Computed values

compound & symmetry & system & expt. & theory & remark & result \\
\hline
NbMoSeTe3 & P3m1 & +3% biaxial strain in the (0001) plane & - & r2SCAN+rVV10 & without LO-TO splitting & highest Γ-point phonon frequency 275 cm-1 \\
KLuO2 & P63/mmc & - & - & DFT-HSE06 & - & conduction-band effective mass 0.41 m0 \\
BaSrAgBi & F-43m & at 2 GPa & - & DFT-PBEsol & - & lowest zone-center optical phonon frequency (negative if imaginary) 58.74 cm-1 \\
Be2STe & I-42d & +1.2% biaxial strain in the (001) plane & - & GAM & - & static εr 8.9 \\
MgAgSn & P63/mmc & - & - & SOGGA & doubtful & near-Fermi-level density of states (DOS, window half-width ≈ 0.2 eV) 0.426 states/eV per atom \\
Al4As3Sb & Pmm2 & -0.5% biaxial strain in the (001) plane & - & r2SCAN+rVV10 & - & energy difference ΔE with respect to the unstrained lattice 0.439 meV atom⁻¹; mean biaxial stress (tension positive) -0.558 GPa \\
Ge3S5Se & Cm & - & - & DFT-r2SCAN & doubtful & conduction-band effective mass 0.35 m0 \\
In2GaAlSe4 & C2 & +4.5% biaxial strain in the (001) plane, other dimensions held & - & DFT-HSE06 & - & computed minimum direct band gap 2.518 eV \\
thallium hexafluoroantimonate (TlSbF6) & C2/m & -0.5% biaxial strain in the (001) plane & - & DFT-PBEsol & - & average volume per atom 19.4 A^3/atom \\
MnHgCl2 & C2/m & - & - & SOGGA & - & formation enthalpy -0.69 eV per atom \\
In2AlGaS4 & C2 & - & - & DFT-PBEsol & - & conduction-band effective mass 0.43 m0 \\
Ag3Al5 & Amm2 & - & - & DFT-r2SCAN & - & resistivity ρ at 300 K 10.0 μΩ cm \\
KAlTe2 & C2 & on the lattice of KAlSe2 & - & DFT-r2SCAN & - & static εr 6.7 \\
HfPd2In & Fm-3m & - & - & DFT-PBEsol & - & C44 75.26 GPa; ν_VRH 0.387 \\
Sn4Te4SeS & P2/m & - & - & r2SCAN+rVV10 & - & average distance d_avg from Se to the 6 nearest atoms 2.949 Å; average distance d_avg from S to the 6 nearest atoms 2.915 Å \\
YGaN2 & P3m1 & - & - & PET-OMat-S (machine-learned potential) & without LO-TO splitting & highest Γ-point phonon frequency 600 cm-1 \\
BeHg2ZnTe4 & R3m & +2.4% biaxial strain in the (10-10) plane & - & DFT-r2SCAN & without LO-TO splitting & highest Γ-point phonon frequency 440 cm-1 \\
Hf2NbIn & P4/mmm & - & - & OFR2 & - & formation enthalpy -0.17 eV per atom \\
BaCu2GeSe4 & I222 & +1.5% biaxial strain in the (001) plane & - & DFT (LDA) & - & energy difference ΔE with respect to the unstrained lattice 2.622 meV atom⁻¹; mean biaxial stress (tension positive) 1.193 GPa \\
CaLaIrIn & Amm2 & - & - & BLYP & - & average volume per atom 28.4 A^3/atom \\
Ti4C3 & Cmmm & - & - & SCAN+rVV10 & - & near-Fermi-level density of states (DOS, window half-width ≈ 0.2 eV) 0.434 states/eV per atom \\
Mn3FeRh2 & P4/mmm & - & - & OFR2 & - & formation enthalpy -0.11 eV per atom \\
HfRu2Ga & P4/mmm & - & - & PET-OMat-S (machine-learned potential) & - & formation enthalpy -0.59 eV per atom \\
MnAlSi & I4mm & - & - & HISS & - & computed Eg 2.69 eV \\
ZrMo & P4/nmm & - & - & DFT-r2SCAN & - & phonon-limited in-plane resistivity ρab at 300 K 22.69 μΩ cm; phonon-limited resistivity along the c axis at 300 K 35.56 μΩ cm; λep 0.650; electronic mean free path at T = 300 K 4.122 nm \\
Pb5Ge2Si3 & R3m & - & - & PET-OMAD-S (machine-learned potential) & - & average volume per atom 27.7 A^3/atom \\
HfTaNb2Ge2 & I4mm & - & - & DFT-HSE06 & - & average volume per atom 17.6 A^3/atom \\
Ba2NF & R-3m & +2.4% biaxial strain in the (0001) plane, other dimensions held & - & HSEsol+SOC & - & computed minimum direct band gap 1.867 eV \\
MgPd3Au2 & P-3m1 & - & - & DFT-r2SCAN & without LO-TO splitting & highest Γ-point phonon frequency 229 cm-1 \\
cesium silver bismuth bromide double perovskite & - & - & a = 11.271 Å (double perovskite) & DFT-r2SCAN & - & lattice parameter a 11.34 Å; ρ_calc 4.838 g cm⁻³; average nearest-neighbor distance ⟨dNN⟩ 3.056 Å; distance from silver to the closest atom in its first coordination shell 2.812 Å; d_max from Ag to its first coordination shell 2.812 Å \\
A15 trichromium silicide & - & -2% biaxial strain in the (111) plane & - & DFT (LDA) & - & near-Fermi-level density of states (DOS, window half-width ≈ 0.2 eV) 0.655 states/eV per atom \\
Sr3Lu2Ag2O5Se2 & I4/mmm & - & - & DFT (LDA) & - & conduction-band effective mass 0.24 m0 \\